Pbcn W2C(010) on Pnma Ca2Ge(001) by r2SCAN+rVV10 with HSE06 band edges (remark: this method failed a lab check: a barrier's change between two metals on one substrate) → electron barrier 0.48 eV, hole barrier 0.22 eV